First-principles data

PBEsol gives tetragonal ScTaO4 (scandium orthotantalate) (I41md) a directionally averaged hole effective mass (harmonic mean) of 2.202 m₀.
r2SCAN predicts that trigonal ordered Sc0.75Ga0.5Al0.75BN3 (P3) has a directionally averaged hole effective mass (harmonic mean) of 1.175 m₀.
LDA predicts that tetragonal ordered Ba0.5Ca0.5ZrO3 (I-42m) has a directionally averaged hole effective mass (harmonic mean) of 1.224 m₀.
PBEsol predicts that cubic ordered Sn0.375Si0.625 (P-43m) has a directionally averaged hole effective mass (harmonic mean) of 0.148 m₀, a Voigt–Reuss–Hill shear modulus of 42.18 GPa, a Young's modulus E in the Hill approximation of 104.7 GPa, a highest Gamma-point phonon wavenumber of the calculated cell of 428.5 cm-1 and an enthalpy of mixing ΔH_mix with respect to pure Fd-3m silicon and Fd-3m tin of 132.7 meV atom⁻¹.
GLLB-SC predicts that a sheet of hexagonal molybdenum(IV) telluride (2 layers) (remark: doubtful) has a directionally averaged hole effective mass (harmonic mean) of 0.665 m₀.
WC predicts that orthorhombic ordered W0.5Mo0.5Te2 (Pmma) (remark: doubtful) has a directionally averaged hole effective mass (harmonic mean) of 1.389 m₀.
LDA predicts that monoclinic ordered BiSbSe0.75S0.75Te1.5 (Pm) (remark: doubtful: the gap is so narrow that the bands may be inverted) has a directionally averaged hole effective mass (harmonic mean) of 0.169 m₀.
PBE+D3(BJ) gives orthorhombic ordered Zn0.75Cd0.25S0.5Se0.5 (Fmm2) a directionally averaged hole effective mass (harmonic mean) of 0.267 m₀.
r2SCAN predicts that a sheet of 3R-molybdenum(IV) selenide (2 layers) has a directionally averaged hole effective mass (harmonic mean) of 1.217 m₀.
r2SCAN+SOC gives Cs2PtClF5 (I4mm) (remark: doubtful) a directionally averaged hole effective mass (harmonic mean) of 5.137 m₀.
PBE+D3(BJ) predicts that rhombohedral Hg3B2O6 (R-3c) (remark: doubtful) has a directionally averaged hole effective mass (harmonic mean) of 3.876 m₀.
vdW-DF2 predicts that trigonal GaAl2In9Se12 (P31m) has a directionally averaged hole effective mass (harmonic mean) of 0.161 m₀.